Compound & Space group & Functional & Bulk modulus [GPa] \\
\hline
NbTiSi₄ & C2/m, #12 & PBEsol & 153 \\